| crystal | space group | case | method | remark | result |
|---|---|---|---|---|---|
| cubic perovskite CsHgF3 | - | (001) biaxial strain, ε = -1.2% | GGA-PBE | - | strain energy 1.734 meV/atom; average in-plane stress (tensile positive) -1.100 GPa |
| monoclinic In4PAsSb2 | Cm, monoclinic | - | GGA-PBE | - | computed band-gap energy 0.00 eV |
| orthorhombic K2BaSi4 | Ima2, orthorhombic | (001) biaxial strain, ε = +1.5% | GGA-PBE | - | unit-cell edge length a 10.19 angstrom; b 19.48 angstrom; unit cell dimension c 8.865 angstrom; density 2.475 g/cc; average nearest-neighbour interatomic distance 2.815 angstrom; shortest Si–neighbor distance in the first coordination shell 2.409 angstrom |
| orthorhombic Mg2Zn3O5 | Imm2, orthorhombic | (001) biaxial strain, ε = -0.5% | GGA-PBEsol | - | conduction-band effective mass 0.24 m_0 |
| InGaAlP3 | P3m1 | - | PET-OMat-S (machine-learned potential) | without LO-TO splitting | top zone-centre optical mode 423 cm⁻¹ |
| hexagonal Sc2InGaO6 | P-6m2, hexagonal | - | RPBE | doubtful: it includes the strain energy of another functional's geometry | heat of formation -2.35 eV per atom |
| Al7GaN8 | P3m1 | - | GGA-PBEsol | - | density 3.638 g/cc; average nearest-neighbour interatomic distance 1.897 angstrom; unit-cell edge length a 3.122 angstrom; unit cell dimension c 20.05 angstrom; avg. NN distance at the Al site (4 neighbors) 1.897 angstrom |
| hexagonal Co4NiGe | P-6m2, hexagonal | - | GGA-PBEsol | - | unit-cell edge length a 3.957 angstrom; unit cell dimension c 4.854 angstrom; density 9.258 g/cc; average nearest-neighbour interatomic distance 2.299 angstrom |